| formula | space group | case | method | remark | principal ²⁷Al hyperfine value (smallest in size) [MHz] | principal ²⁷Al hyperfine value (middle in size) [MHz] | principal ²⁷Al hyperfine value (largest in size) [MHz] |
|---|---|---|---|---|---|---|---|
| α-Al2O3 | R-3c | Sb on Al's site, charge -1, spin 1/2, about C3 symmetry, nucleus: Al with 6 O at 1.80 to 1.99 Å, 3.94 Å from the atom with the most spin, mean of 3 alike | HSE06 | the isotropic part lacks core polarization | 2.83 | 3.26 | 4.50 |
| AlN | - | Al-site C, charge -2, spin 1/2, about Cs symmetry, nucleus: Al with 4 N at 1.86 to 1.90 Å, 2.95 Å from the atom with the most spin, mean of 2 alike | HSE06 | this charge is never the stable one; the isotropic part lacks core polarization | 15.5 | 16.3 | 22.1 |